Calculated properties

F on O's site next to Zn on Al's site in α-Al2O3 (space group R-3c) (charge -1, spin 1/2, about C1 symmetry, nucleus: O with 4 Al at 1.86 to 1.98 Å, 3.17 Å from the atom with the most spin) was studied in HSE06 (remark: this charge is never the stable one), where its isotropic ¹⁷O hyperfine coupling a equals -99.4 MHz, its axial ¹⁷O hyperfine coupling b (A∥ = a + 2b) equals -5.73 MHz, its quadrupole coupling eQVzz/h of ¹⁷O equals 2.28 MHz, its field-gradient asymmetry η equals 0.43, its net spin on the atom (in its Voronoi cell) equals 0.071 electrons and its net s spin on the atom (in its PAW sphere) equals 0.010 electrons. Within PBEsol on HSE06 geometries, a substitutional Mn impurity at the Zr site in baddeleyite (zirconia) (charge 0, spin 3/2, about C1 symmetry, nucleus: O with 1 Mn at 1.85 Å and 2 Zr at 2.10 Å, 1.85 Å from the atom with the most spin) is found to have an isotropic ¹⁷O hyperfine coupling a of -0.33 MHz, an axial ¹⁷O hyperfine coupling b (A∥ = a + 2b) of 4.08 MHz, a quadrupole coupling eQVzz/h of ¹⁷O of -4.38 MHz and a net spin on the atom (in its Voronoi cell) of 0.017 electrons. Within r²SCAN on HSE06 geometries, a pair made of a substitutional Sc impurity at the Hf site and a substitutional Si impurity at the Hf site in monoclinic hafnium oxide (charge -2, spin 1/2, about C1 symmetry, nucleus: O with 3 Hf at 2.07 to 2.13 Å, 2.8 Å from the atom with the most spin) (remark: in a test radical the isotropic part was over 25% off the all-electron value) is found to have an isotropic ¹⁷O hyperfine coupling a of -45.3 MHz and an axial ¹⁷O hyperfine coupling b (A∥ = a + 2b) of -4.23 MHz. Within r²SCAN on HSE06 geometries, a pair made of a substitutional P impurity at the Si site and a vacant O site in hafnon (hafnium silicate) (charge 0, spin 1/2, about Cs symmetry, nucleus: O with 1 Si at 1.63 Å and 2 Hf at 2.13 to 2.26 Å, 5.68 Å from the atom with the most spin) (remark: this charge is never the stable one; in a test radical the isotropic part was over 25% off the all-electron value) is found to have an isotropic ¹⁷O hyperfine coupling a of -21.0 MHz and an axial ¹⁷O hyperfine coupling b (A∥ = a + 2b) of -1.01 MHz.